{"compound": "bare Ru(0001)", "system": "reaction [C2H3O2]* + Ru(acac)3 → acac* + [C2H3O2]Ru(acac)2* (Ru(acac)3 = tris(acetylacetonato)ruthenium) at a full inhibitor layer of acetic acid (bound by AcOH → C2H3O2* + ½ H2; 7.6 per nm²), less one molecule per cell,, 1.57 nm² cell, gas at 10 Pa", "method": "transition-state theory on r2SCAN+rVV10", "remark": "not checked against measurements; from a constrained structure, not a true saddle; its electronic state is in doubt; with estimated vibrations", "log10 of the prefactor of the reaction from the adsorbed state in s⁻¹ (250 °C)": 8.6, "log10 of the rate constant of the reaction from the adsorbed state in s⁻¹ (250 °C)": -45.0}
{"compound": "bare Mo(110) surface", "system": "reaction [C5H7O2]* + Ru(tmm)(CO)3 → [C5H7O2]Ru(tmm)(CO)2* + CO (Ru(tmm)(CO)3 = tricarbonyl(trimethylenemethane)ruthenium) at a full inhibitor layer of acetylacetone (enol) (bound by Hacac → C5H7O2* + ½ H2; 3.3 per nm²), less one molecule per cell,, surface cell area 1.54 nm², p = 10 Pa", "method": "transition-state theory on r2SCAN+rVV10", "remark": "not checked against measurements; from a constrained structure, not a true saddle; the constraint may raise the top; with estimated vibrations", "log10 of the rate constant of the reaction from the adsorbed state in s⁻¹ (250 °C)": 1.5}
{"compound": "bare Cu(110) surface", "system": "reaction Ru(tmm)(CO)3 → C7H5O3Ru* + H* (by C-H scission; Ru(tmm)(CO)3 = tricarbonyl(trimethylenemethane)ruthenium), 1.08 nm² surface unit cell", "method": "r2SCAN+rVV10", "Bader charge of the reacting C atom at the transition state [e]": -0.34, "Bader charge of the reacting H atom at the transition state [e]": -0.12}
{"compound": "clean (001) surface of C54-type TiSi2", "system": "reaction C4H9S* + H2O → BuSH + OH* at a full inhibitor layer of butanethiol (bound by BuSH → C4H9S* + H*; 5.1 per nm²), surface cell area 1.57 nm², p = 10 Pa", "method": "transition-state theory on rev-vdW-DF2//r2SCAN+rVV10", "remark": "r2SCAN+rVV10 missed its lab check on layers' densities and losses; a higher saddle may lie on the way; the loss may only thin the layer; the slab has a lower form", "log10 of the net rate per site in s⁻¹, ignoring competing reactions (150 °C)": -1.6, "log10 of the net rate per site in s⁻¹, ignoring competing reactions (250 °C)": -1.1, "log10 of the net rate per site in s⁻¹, ignoring competing reactions (350 °C)": -0.8, "log10 of the net rate per site in s⁻¹, ignoring competing reactions (450 °C)": -0.6}
{"compound": "H-capped silicon (100)-(2×1) surface, one H on each atom of the dimers", "system": "reaction Si-H* + MoO2(acac)2 → Si-(MoO2(acac)2·H)* (MoO2(acac)2 = bis(acetylacetonato)dioxomolybdenum), surface cell area 2.36 nm², p = 10 Pa", "method": "transition-state theory on rev-vdW-DF2//r2SCAN+rVV10", "remark": "this method missed its lab check on sticking probabilities; a spin crossing wasn't calculated; the path was followed in a higher electronic state", "log10 of the net rate per site in s⁻¹, ignoring competing reactions (150 °C)": -4.5, "log10 of the net rate per site in s⁻¹, ignoring competing reactions (250 °C)": -4.5, "log10 of the net rate per site in s⁻¹, ignoring competing reactions (350 °C)": -5.8, "log10 of the net rate per site in s⁻¹, ignoring competing reactions (450 °C)": -6.9}
{"compound": "disordered RuO2 layer on Ru(0001), with 3.8 OH per nm² (a model of ruthenium's native oxide)", "system": "reaction [C5H7O2]* + Ru(tmm)(CO)3 → [C5H7O2]Ru(tmm)(CO)2* + CO (Ru(tmm)(CO)3 = tricarbonyl(trimethylenemethane)ruthenium) at a full inhibitor layer of acetylacetone (enol) (bound by Hacac + OH* → C5H7O2* + H2O; 2.5 per nm²), 1.57 nm² surface unit cell", "method": "r2SCAN+rVV10", "remark": "one patch of a glass that a learned potential made", "reacting Ru-O distance at the transition state [Å]": 2.77, "reacting Ru-C distance at the transition state [Å]": 2.72}
{"compound": "distorted bare cubic TaN(100) surface", "system": "reaction Hf(NMe2)4 → C8H23HfN4* + H* (by C-H scission, on the surface's metal atoms; Hf(NMe2)4 = tetrakis(dimethylamido)hafnium) at a full inhibitor layer of ethanol (bound by EtOH → C2H5O* + ½ H2; 7.8 per nm²), 1.54 nm² surface unit cell", "method": "rev-vdW-DF2//r2SCAN+rVV10", "remark": "not checked against measurements; from a constrained structure, not a true saddle; its electronic state is in doubt; the ideal slab's distortion is peculiar to this cell", "transition-state energy (relative to the separated reactants) [eV]": 4.63, "activation barrier (from the adsorbed state) [eV]": 5.13, "shift of the transition-state energy by the inhibitor (inhibited less uninhibited surface, each at its best site) [eV]": 7.46}
{"compound": "amorphous HfO2 with 6.7 OH per nm²", "system": "diethylzinc adsorbed on a full inhibitor layer of (dimethylamino)trimethylsilane (bound by SiMe3(NMe2) + H* → SiC3H9* + C2H7N; 2.5 per nm²), less one molecule per cell,, 1.19 nm² cell", "method": "r2SCAN+rVV10", "remark": "one patch of a glass that a learned potential made", "shortest distance from the molecule's Zn to the surface's O [Å]": 2.16, "height of the precursor's Zn above the undisturbed layer's top heavy atom [Å]": -2.8, "net Bader charge of the adsorbed molecule [e]": -0.04}
{"compound": "AlN(0001), with NH2 on three in four of the top Al atoms and NH3 on the rest, carrying the product of N-H* + Mo(NMe2)4 → N-Mo(NMe2)3* + HNMe2", "system": "H2 adsorbed, 1.00 nm² cell", "method": "optB88-vdW//r2SCAN+rVV10", "remark": "not checked against measurements; its electronic state is in doubt; the polar slab has an unscreened field; the precursor's own reaction is doubtful; the reference surface relaxed to a lower form", "molecular adsorption energy (negative if bound) [eV]": -0.13}
{"compound": "(101) surface of α-cristobalite SiO2 with 4.9 Si–H bonds per nm²", "system": "reaction HfCp(NMe2)3 → Hf(C5H5)(NMe2)2* + NMe2* (opening one of the surface's Si-O bonds; HfCp(NMe2)3 = (cyclopentadienyl)tris(dimethylamido)hafnium), 1.63 nm² surface unit cell", "method": "optB88-vdW//r2SCAN+rVV10", "remark": "not checked against measurements", "reaction energy (from the separated reactants to the adsorbed products) [eV]": -0.12}
{"compound": "Mo(110), with half a layer of O in threefold hollows (2×1) versus amorphous SiO2 with 4.1 OH per nm²", "system": "initial uptake of tricarbonyl(trimethylenemethane)ruthenium with no inhibitor, precursor at 10 Pa", "method": "transition-state theory on r2SCAN+rVV10 (no better than guessing on published processes)", "remark": "this method missed its lab check on sticking probabilities; first steps on ideal surfaces, not a film's selectivity; one patch of a glass that a learned potential made; the limits are for a further step that takes 1 s or no time; the reference surface relaxed to a lower form; the slab has a lower form; this approach missed its lab check on selectivity; uptake on O-covered Mo is rough", "lower limit of log10 of the uptake rate on O-covered Mo over that on SiO2 (150 °C)": 2.4, "lower limit of log10 of the uptake rate on O-covered Mo over that on SiO2 (250 °C)": 1.6, "lower limit of log10 of the uptake rate on O-covered Mo over that on SiO2 (350 °C)": 1.5, "upper limit of log10 of the uptake rate on O-covered Mo over that on SiO2 (150 °C)": 7.5, "upper limit of log10 of the uptake rate on O-covered Mo over that on SiO2 (250 °C)": 8.1, "upper limit of log10 of the uptake rate on O-covered Mo over that on SiO2 (350 °C)": 8.9}
{"compound": "clean (100) surface of TiN", "system": "bis(ethylcyclopentadienyl)ruthenium adsorbed on a full inhibitor layer of (dimethylamino)dimethyl(octyl)silane (bound by SiMe2(nOct)(NMe2) → SiC12H28N* + ½ H2; 1.1 per nm²), 1.78 nm² surface unit cell", "method": "transition-state theory on r2SCAN+rVV10", "remark": "not checked against measurements; its electronic state is in doubt; with estimated vibrations", "Arrhenius activation energy of molecular desorption (250 °C) [eV]": 0.57, "log10 of the prefactor of molecular desorption in s⁻¹ (250 °C)": 18.2, "log10 of the rate constant of molecular desorption in s⁻¹ (150 °C)": 11.4, "log10 of the rate constant of molecular desorption in s⁻¹ (250 °C)": 12.8}
{"compound": "amorphous TiO2 with 4.1 OH/nm²", "system": "reaction Ru(acac)2(CO)2 → RuC12H14O6* (in which its C bonds to the surface's O; Ru(acac)2(CO)2 = bis(acetylacetonato)dicarbonylruthenium), surface cell area 1.46 nm², p = 10 Pa", "method": "transition-state theory on ωB97M-V//r2SCAN+rVV10", "remark": "r2SCAN+rVV10 missed its lab check on sticking probabilities; a lower, reacted state exists; one patch of a glass that a learned potential made; the product can fall back, so it assumes a further step that takes 1 s; with estimated vibrations", "log10 of the net rate per site in s⁻¹, ignoring competing reactions (150 °C)": -12.9, "log10 of the net rate per site in s⁻¹, ignoring competing reactions (250 °C)": -13.7, "log10 of the net rate per site in s⁻¹, ignoring competing reactions (350 °C)": -14.3, "log10 of the net rate per site in s⁻¹, ignoring competing reactions (450 °C)": -14.7}
{"compound": "amorphous Al2O3 with 7.2 OH per nm² after the reaction O-H* + Ru(EtCp)(dmpd) → O-Ru(EtCp)* + Hdmpd", "system": "reaction Ru(EtCp)* + H2 → RuH(EtCp)* + H* (with that H on an atom that held the fragment), surface cell area 1.11 nm², p = 10 Pa", "method": "transition-state theory on ωB97M-V//r2SCAN+rVV10", "remark": "not checked against measurements; a bond of the adsorbed molecule is much longer than in the gas; one patch of a glass that a learned potential made; the product can fall back, so it assumes a further step that takes 1 s; the slab has a lower form", "log10 of the net rate per site in s⁻¹, ignoring competing reactions (150 °C)": -13.2, "log10 of the net rate per site in s⁻¹, ignoring competing reactions (250 °C)": -12.7, "log10 of the net rate per site in s⁻¹, ignoring competing reactions (350 °C)": -12.4, "log10 of the net rate per site in s⁻¹, ignoring competing reactions (450 °C)": -12.1}
{"compound": "bare W(110) surface", "system": "H2 adsorbed on a full inhibitor layer of trimethoxy(phenyl)silane (bound by SiPh(OMe)3 → SiC9H13O3* + ½ H2; 1.3 per nm²), 1.48 nm² surface unit cell", "method": "r2SCAN+rVV10", "remark": "this method missed its lab check on layers' densities and losses; some of the layer's molecules broke further as it was packed", "molecular adsorption energy (negative if bound) [eV]": -0.10}
{"compound": "β-Mo2N-type W2N(001), tetragonal, bare", "system": "reaction Ru(tmm)(CO)3 → C7H5O3Ru* + H* (by C-H scission, on the surface's metal atoms; Ru(tmm)(CO)3 = tricarbonyl(trimethylenemethane)ruthenium), 1.46 nm² surface unit cell", "method": "rev-vdW-DF2//r2SCAN+rVV10", "remark": "not checked against measurements; its electronic state is in doubt; the slab has a lower form", "reaction energy (from the separated reactants to the adsorbed products, with the surface annealed) [eV]": -4.51}
{"compound": "wurtzite CoO(0001) with 5.7 bridging OH per nm² (a model of native cobalt oxide)", "system": "reaction O-H* + Ru(tmm)(CO)3 → O-Ru(CO)3(tmm·H)* (Ru(tmm)(CO)3 = tricarbonyl(trimethylenemethane)ruthenium) at a full inhibitor layer of aniline (bound by aniline + OH* → C6H6N* + H2O; 3.6 per nm²), less one molecule per cell,, surface cell area 1.40 nm², p = 10 Pa", "method": "transition-state theory on HSE06-D3(BJ)//r2SCAN+rVV10", "remark": "not checked against measurements; a higher saddle may lie on the way; an unconfirmed saddle; other bonds change too; the product can fall back, so it assumes a further step that takes 1 s; with estimated vibrations", "log10 of the net rate per site in s⁻¹, ignoring competing reactions (150 °C)": -14.6, "log10 of the net rate per site in s⁻¹, ignoring competing reactions (250 °C)": -14.4, "log10 of the net rate per site in s⁻¹, ignoring competing reactions (350 °C)": -14.3}
{"compound": "hydroxylated rutile SnO2(110) surface, terminal OH density 4.7 nm⁻² and bridging OH density 4.7 nm⁻²", "system": "reaction O-H* + Ru(tmm)(CO)3 → O-Ru(CO)3(tmm·H)* (Ru(tmm)(CO)3 = tricarbonyl(trimethylenemethane)ruthenium), surface cell area 1.29 nm², p = 10 Pa", "method": "transition-state theory on ωB97M-V//r2SCAN+rVV10", "remark": "r2SCAN+rVV10 missed its lab check on sticking probabilities; a lower path may exist; other bonds change too; sensitive to the slab's thickness; the product can fall back, so it assumes a further step that takes 1 s", "log10 of the net rate per site in s⁻¹, ignoring competing reactions (150 °C)": -9.6, "log10 of the net rate per site in s⁻¹, ignoring competing reactions (250 °C)": -10.4, "log10 of the net rate per site in s⁻¹, ignoring competing reactions (350 °C)": -11.0, "log10 of the net rate per site in s⁻¹, ignoring competing reactions (450 °C)": -11.3}
{"compound": "hydrogen-passivated Si0.5Ge0.5(100)-(2×1) surface with a single H on every dimer atom", "system": "reaction Ge-H* + Ru(EtCp)2 → Ge-Ru(EtCp)* + EtCpH (Ru(EtCp)2 = bis(ethylcyclopentadienyl)ruthenium), 1.22 nm² surface unit cell", "method": "optB88-vdW//r2SCAN+rVV10", "remark": "not checked against measurements; one random arrangement of the alloy", "reaction energy (from the separated reactants to the adsorbed products) [eV]": 0.10, "reaction energy (from the separated reactants to the separated products) [eV]": 1.48, "reaction energy (from the separated reactants to the separated products, with the surface annealed) [eV]": 1.38, "desorption energy of the gaseous product [eV]": 1.38}
{"compound": "Cu2O(100) slab with 5.6 bridge-bonded OH per nm² (native Cu oxide model)", "system": "reaction Si(nPr)(OMe)3 → Si(nPr)(OMe)2* + OMe* (with one of the surface's OH pulled off it and onto the Si in the product's settled form, so that the unit has no bond to the surface; Si(nPr)(OMe)3 = trimethoxy(propyl)silane), 1.43 nm² surface unit cell", "method": "optB88-vdW//r2SCAN+rVV10", "remark": "not checked against measurements; a product has no bond to the surface, and might desorb", "reaction energy (from the separated reactants to the adsorbed products, with the surface annealed) [eV]": -1.29}
{"compound": "amorphous WO3 with 4.1 × 10¹⁴ OH/cm² (model of W native oxide)", "system": "reaction [C4H9O3P]H* + Hf(NMe2)4 → [C4H9O3P]Hf(NMe2)3* + HNMe2 (Hf(NMe2)4 = tetrakis(dimethylamido)hafnium) at a full inhibitor layer of butylphosphonic acid (bound by BuPO3H2 + OH* → PC4H10O3* + H2O; 1.4 per nm²), 1.46 nm² surface unit cell", "method": "optB88-vdW//r2SCAN+rVV10", "remark": "not checked against measurements; from a constrained structure, not a true saddle; may be too low, as electrons probably enter the slab's coarsely sampled conduction band; one patch of a glass that a learned potential made; the true top may be higher", "transition-state energy (relative to the separated reactants) [eV]": -1.74}
{"compound": "bare Co(0001) surface", "system": "reaction MoCl5 → MoCl5* (between the inhibitors) at a full inhibitor layer of butylphosphonic acid (bound by BuPO3H2 → PC4H10O3* + ½ H2; 5.4 per nm²), less one molecule per cell,, 1.47 nm² surface unit cell", "method": "rev-vdW-DF2//r2SCAN+rVV10", "remark": "not checked against measurements; the inhibitors move aside, over an unknown barrier; the top may be a constrained point on the way into the layer", "transition-state energy (relative to the separated reactants) [eV]": 0.28}
{"compound": "Ru(dmpd)2-dosed a-Ta2O5, 4.7 OH/nm², i.e. O-H* + Ru(dmpd)2 → O-Ru(dmpd)* + Hdmpd", "system": "H2 adsorbed, 1.27 nm² surface unit cell", "method": "ωB97M-V//r2SCAN+rVV10", "remark": "not checked against measurements; one patch of a glass that a learned potential made; the precursor's own reaction is doubtful; the reference surface relaxed to a lower form; the slab has a lower form", "molecular adsorption energy (negative if bound) [eV]": -0.48}